Computed values

According to r2SCAN on HSE06 geometries, aluminum-site rhodium (Rh_Al) in α-Al2O3 (R-3c) (charge state -3, total spin 1/2, approximate point group C1) (remark: this charge is never the stable one) has an integrated spin density summed over all Al sites of -0.01 electrons, an integrated spin density summed over all O sites of 0.17 electrons and an integrated spin density summed over all Rh sites of 0.84 electrons.
At the DD-PBE0 on HSE06 geometries level, B on Al's site next to S on N's site in wurtzite AlN (P63mc) (charge 0, spin 1/2, about Cs symmetry) (remark: this charge is never the stable one) shows an integrated spin density summed over all Al sites of 0.28 electrons, an integrated spin density summed over all B sites of 0.47 electrons, an integrated spin density summed over all N sites of 0.24 electrons and an integrated spin density summed over all S sites of 0.01 electrons.